First-principles data

Within RPBE, a F(i) center in Ni (nickel) (Fm-3m) (ferromagnetic state, most favorable site, F–Ni coordination number 4) is found to have a F Bader charge of -0.69 e, a QTAIM atomic basin volume of F of 7.7 Å3, an atomic magnetic moment of fluorine of 0.10 μB and a Δμ_tot relative to the defect-free crystal of 0.4 μB. Within r2SCAN on r2SCAN+rVV10 geometries, an F atom (bonded to C, and to Hf of the surface) of intact adsorbed CHF3 on a-HfO2 (6.7 OH/nm²) (adsorbed at a surface density of 0.84 × 10¹⁴ per cm²) (remark: one small patch, and a learned potential made the glass) is found to have a F Bader charge (ground state) of -0.68 e, a Bader charge of F with the core hole (hole charge included) of 0.05 e and an extra electrons in the adsorbate's Bader volumes with the core hole relative to the ground state (overestimate of charge transfer) of 0.09.